Task: estimate the rev-vdW-DF2 result for Pt2S2SeTe in P3m1 (remark: without LO-TO splitting).
Answer: highest phonon wavenumber at q = 0 (without LO–TO splitting) 311 cm^-1

Q: What does HSE06 give for LiVTe2 in P63/mmc (-1% biaxial strain in the (0001) plane)?
A: The strain along the (0001) plane normal is 0.688 %.

Q: What does SevenNet-0 (machine-learned potential) give for K3NaS2 in P-4m2?
A: The frequency of the lowest Γ-point optical mode (negative values denote imaginary frequencies) is 51.04 cm^-1.

Task: estimate the HISS result for cubic In2Pd in Fm-3m.
Answer: elastic stiffness c44 28.65 GPa, νH 0.362, longitudinal wave speed cL in a polycrystal 3.847 km s⁻¹, polycrystalline transverse sound velocity 1.789 km s⁻¹ and Debye temperature from elastic constants 215.3 K

Task: estimate the PBEsol result for orthorhombic Ag2AsS3 in Imm2 (remark: without LO-TO splitting).
Answer: highest phonon wavenumber at q = 0 (without LO–TO splitting) 356 cm^-1

Task: estimate the PBEsol result for tetragonal dinickel boride in I4/mcm (+2.4% [001] uniaxial strain, lateral dimensions fixed).
Answer: calculated electronic band gap 0.0 eV
Experimentally, unstrained Ni2B (I4/mcm) has a band gap of 0 eV (metallic, no gap).

Q: What does PBEsol give for cubic barium aluminum niobate in Fm-3m?
A: The static k value is 26.

Q: What does WC give for cubic InSc3S in Pm-3m?
A: The density of electronic states g(E) within roughly 0.2 eV on either side of the Fermi level is 0.550 states/eV per atom.

Q: What does mBJ give for trigonal TlMgAsCl6 in P312?
A: The calculated lowest direct band-gap energy E_dir is 3.882 eV.

Task: estimate the PET-OMat-S (machine-learned potential) result for rhombohedral Zn7S2Se2Te3 in R3m.
Answer: heat of formation -0.6 eV atom⁻¹

Q: What does MACE-MPA-0 (machine-learned potential) give for WRu3 in I4/mmm?
A: The Voigt–Reuss–Hill shear modulus is 154.1 GPa, the aggregate Young's modulus Y (VRH) is 397.9 GPa, the elastic stiffness c11 is 465.3 GPa, the elastic stiffness c12 is 240.2 GPa, the elastic stiffness c13 is 245.9 GPa and the elastic stiffness c33 is 468.7 GPa.

Task: estimate the PBEsol result for orthorhombic SnIn5 in Cmmm.
Answer: heat of formation 0.0 eV atom⁻¹

Q: What does PBEsol give for orthorhombic FeKCsGeTe4 in I222?
A: The Voigt–Reuss–Hill shear modulus is 8.69 GPa, the aggregate Young's modulus Y (VRH) is 22.62 GPa, the highest phonon frequency at q = 0 for the cell used in the calculation is 244.2 cm^-1, the maximum local spin moment is 3.240 Bohr magnetons, the E_mix (ref. K2FeGeTe4 and Cs2FeGeTe4, both I-42m) is 10.28 meV per atom and the νH is 0.301.

Q: What does vdW-DF3-opt1 give for rhombohedral ordered Ba0.5Sr0.5ICl in R3m?
A: The mean atomic volume is 37 Å^3/atom.

Task: estimate the r2SCAN result for rhombohedral Ga5N2As3 in R3m (in the unit cell of Ga5N2P3).
Answer: calculated electronic band gap 0.0 eV

Task: estimate the r2SCAN result for rhombohedral ordered Si0.3Ge0.7 in R3m (-1% equibiaxial strain in (0001)).
Answer: calculated electronic band gap 0.5 eV